When the gas-phase reaction e + TiClBr → TiCl + Br⁺ + 2e is calculated with PBE0-D3(BJ)//ωB97X-D3(BJ) (remark: not checked against measurements), the thermochemical onset at 0 K is 16.06 eV.

We ran B2GP-PLYP-D3(BJ)//ωB97X-D3(BJ) on the gas-phase dissociation Si(OH)2(OMe) → Si(OH)2 + OCH3 (remark: not checked against measurements) and found that its energy required to break the bond at T = 0 K is 2.89 eV.

We ran transition-state theory on HSE06-D3(BJ)//r2SCAN+rVV10 on the reaction W(CO)6 → W(CO)5* + CO at a full inhibitor layer of aniline (bound by aniline + OH* → C6H6N* + H2O; 4.5 per nm²) on amorphous Al2O3 with 7.2 OH per nm² (1.11 nm² cell, gas at 10 Pa) (remark: not checked against measurements; from a constrained structure, not a true saddle; one patch of a glass that a learned potential made; the final products' energy is unknown; the slab has a lower form; with estimated vibrations) and found that its log10 of the net turnover frequency in s⁻¹ at 150 °C, neglecting competing reactions is -87.3, its log10 of the net turnover frequency in s⁻¹ at 250 °C, neglecting competing reactions is -70.7 and its log10 of the net turnover frequency in s⁻¹ at 350 °C, neglecting competing reactions is -59.5.

When La-doped anatase TiO2 with 2 La substituting for Ti and 1 oxygen vacancy per 12 formula units (minimum-energy configuration among those examined, no residual stress, sp. gr. P1, anatase parent-cell axes (a ≤ b), monodomain at constant strain and 0 K) is calculated with DFT-PBEsol (remark: the same calculation in r2SCAN+rVV10 missed its lab check; the anatase cell is partly reconstructed), the εr along a between E = −1 and +1 MV/cm is 35.1, the induced polarization P_ind (1 MV/cm, E ∥ a, stiffer sense) is 3.01 μC cm⁻², the stored energy density at 1 MV/cm along a (stiffer field polarity) is 1.50 J/cm³, the a-axis polarisation induced by a field of 1 MV/cm in the more polarisable sense is 3.03 μC cm⁻² and the a-axis stored energy density U at 1 MV/cm for the softer polarity is 1.52 J/cm³.

We ran LAK ΔSCF on r2SCAN geometries on a Ga atom (neighbours O at 1.91, 1.95, 2.06 and 2.06 Å; H at 1.57 Å; nearest metal Ga at 2.94 Å; 1.57 Å from the defect) at an O vacancy holding one H (charge +1; as H on metal; the missing O was bonded to 2 Ga and 1 Zn; nearest metals Ga at 1.9 Å, Zn at 2.4 Å, Ga at 2.9 Å, Ga at 3.0 Å and In at 3.5 Å) in amorphous InGaZnO4 (remark: not checked against measurements; a learned potential made the glass; without the cell's charged background, about 0.2 eV higher per unit of positive charge) and found that its Ga 2p XPS binding energy shift vs. the mean over Ga atoms in the defect-free film is -0.31 eV.

When CH3NH* → CH2NH* + H* on Al/Sc-terminated Al3Sc(111) is calculated with optB88-vdW//rev-vdW-DF2 (remark: the same calculation in rev-vdW-DF2 missed its lab check), the reaction barrier measured from the adsorbed reactant is 0.96 eV.

When CH2CH(ads) → CH2C(ads) + H(ads) on Si-terminated CoSi2(111) is calculated with rev-vdW-DF2 (remark: not checked against measurements), the ΔEr (each adsorbed species calculated separately) is 0.71 eV.

We ran r2SCAN-D4//ωB97X-D3(BJ) on gaseous AsH2Me (name: methylarsine) (remark: this method's mean absolute error is over its lab check's limit) and found that its vertical ionization energy is 9.57 eV.